First-principles data

r2SCAN ΔSCF on r2SCAN+rVV10 geometries run on Ru(0001), with a quarter layer of O in hcp hollows (2×2), C atom (bonded to 3 H and C; 1.6 Å above the adsorbate-free surface's top heavy atom) of intact adsorbed C2H6, coverage 0.99 per nm² finished: C 1s core-electron binding energy (CEBE) from E_F on a scale anchored to one measured line = 284.10 eV
HSE06 ΔSCF on r2SCAN+rVV10 geometries run on hydroxylated monoclinic HfO2(-111) surface (2.3 terminal OH/nm², 2.3 bridging OH/nm²), C atom (bonded to 3 H and Si; one of 3 alike) of intact adsorbed trimethyl(pyrrolidino)silane, adsorbate coverage of 0.76 per nm² (remark: its lab check passed, but had no case like this) finished: BE(C 1s) relative to E_vac of the surface prior to adsorption (single-line experimental calibration) = 289.28 eV
r2SCAN ΔSCF on r2SCAN+rVV10 geometries run on (101)-oriented α-cristobalite SiO2 with a single-silanol surface concentration of 4.9 × 10¹⁴ cm⁻², C atom (in a molecule with no bond to the surface; bonded to 3 F and C) of intact adsorbed CF3COOH, adsorbate coverage of 0.61 per nm² (remark: its lab check passed, but had no case like this) finished: BE(C 1s) relative to E_vac of the surface prior to adsorption (single-line experimental calibration) = 298.63 eV
RPBE ΔSCF on r2SCAN+rVV10 geometries run on clean W(110), C atom (in CO; bonded to O, and to 3 W of the surface) of the adsorbed product of the step Mo(CO)6 → Mo(CO)5* + CO*, adsorbate coverage of 0.88 per nm² (remark: its lab check passed, but had no case like this; the product may have lower forms) finished: C 1s core-electron binding energy (CEBE) from E_F on a scale anchored to one measured line = 284.64 eV
PBEsol ΔSCF on r2SCAN+rVV10 geometries run on amorphous Al2O3 surface with F at an areal density of 7.2 atoms/nm², C atom (bonded to 2 O and C) of intact adsorbed acetic acid, adsorbate coverage of 0.90 per nm² (remark: its lab check passed, but had no case like this; one small patch, and a learned potential made the glass; the surface is metastable, as it has a lower form; less sure, as electrons probably drifted into a level that the hole pulls down) finished: BE(C 1s) relative to E_vac of the surface prior to adsorption (single-line experimental calibration) = 296.42 eV
RPBE ΔSCF on r2SCAN+rVV10 geometries run on bare Mo(110), C atom (in C3H9Si; bonded to 3 H and Si, and to Mo of the surface; one of 2 alike) of reacted SiMe3Cl (split into C3H9Si (on Mo) and Cl (on Mo)), coverage 0.89 per nm² (remark: its lab check passed, but had no case like this; other products may be lower) finished: C 1s core-electron binding energy (CEBE) from E_F on a scale anchored to one measured line = 283.99 eV
HSE06 ΔSCF on r2SCAN+rVV10 geometries run on bare Si(100) p(2×2) surface with tilted dimers, C atom (in CO; bonded to O, and to Si of the surface) of reacted Mo(CO)6 (split into C5MoO5 (on Si) and CO (on Si)), adsorbate coverage of 0.85 per nm² (remark: its lab check passed, but had no case like this; other products may be lower; less sure, as electrons probably drifted into a level that the hole pulls down) finished: BE(C 1s) relative to E_vac of the surface prior to adsorption (single-line experimental calibration) = 292.32 eV
PBEsol ΔSCF on r2SCAN+rVV10 geometries run on hydroxylated bixbyite In2O3(111), with 3.4 bridging OH per nm², C atom (in C6H6N; bonded to N and 2 C) of the adsorbed product of the step OH* + aniline → NHPh* + H2O, coverage 0.56 per nm² (remark: the product may have lower forms) finished: BE(C 1s) relative to E_vac of the surface prior to adsorption (single-line experimental calibration) = 289.98 eV
PBEsol ΔSCF on r2SCAN+rVV10 geometries run on (0001)-oriented β-Si3N4 with surface concentrations of 6.0 × 10¹⁴ NH2/cm² and 6.0 × 10¹⁴ NH/cm², C atom (in C2H4O; bonded to H, O and C, and to N of the surface) of reacted MeCHO (turned into C2H6NO (with NH2 from the slab, on Si)), adsorbate coverage of 0.67 per nm² (remark: its lab check passed, but had no case like this; other products may be lower) finished: BE(C 1s) relative to E_vac of the surface prior to adsorption (single-line experimental calibration) = 291.06 eV
RPBE ΔSCF on r2SCAN+rVV10 geometries run on Ir(111)-(2×2) with 0.25 ML of O in fcc sites, C atom (in C3H5O; bonded to 3 H and C) of reacted EtCOOH (split into C3H5O (on Ir and O) and OH (on Ir)), adsorbate coverage of 0.98 per nm² (remark: its lab check passed, but had no case like this; other products may be lower; the hole is probably overscreened in this small cell) finished: C 1s core-electron binding energy (CEBE) from E_F on a scale anchored to one measured line = 284.62 eV
RPBE ΔSCF on r2SCAN+rVV10 geometries run on clean NiAl(110) surface, C atom (bonded to 2 F, and to Ni of the surface) of intact adsorbed CF2, adsorbate coverage of 1.08 per nm² (remark: its lab check passed, but had no case like this; at best metastable, as a reacted form is lower) finished: C 1s core-electron binding energy (CEBE) from E_F on a scale anchored to one measured line = 287.02 eV
PBEsol ΔSCF on r2SCAN+rVV10 geometries run on bare CoSi2(111), ending in a Si-Co-Si trilayer, C atom (bonded to H, O and 2 C) of intact adsorbed iPrOH, coverage 0.91 per nm² (remark: its lab check passed, but had no case like this) finished: C 1s core-electron binding energy (CEBE) from E_F on a scale anchored to one measured line = 286.82 eV
r2SCAN ΔSCF on r2SCAN+rVV10 geometries run on clean amorphous InGaZnO4 surface, C atom (in C2H6N; bonded to 3 H and N; one of 2 alike) of reacted Ti(NMe2)4 (split into C6H18N3Ti (on O and Zn) and C2H6N (on Ga)), adsorbate coverage of 0.86 per nm² (remark: its lab check passed, but had no case like this; one small patch, and a learned potential made the glass; other products may be lower) finished: BE(C 1s) relative to E_vac of the surface prior to adsorption (single-line experimental calibration) = 291.07 eV
r2SCAN ΔSCF on r2SCAN+rVV10 geometries run on clean RuAl(110) surface, C atom (in CO; bonded to O, and to Ru of the surface; one of 2 alike) of reacted dicobalt hexacarbonyl tert-butylacetylene (split into C10H9Co2O4 (on Al and Ru), 2 × CO (on Ru) and H (on Ru)), adsorbate coverage of 1.00 per nm² (remark: its lab check passed, but had no case like this; other products may be lower) finished: C 1s core-electron binding energy (CEBE) from E_F on a scale anchored to one measured line = 285.70 eV